First-principles data

r²SCAN+rVV10 run on R-3m BaTiF6(10-10) on Pnma YF3(101) finished: work of separation = 0.399 J/m², shortest distance across = 2.47 Å, interface dipole = -0.476 eV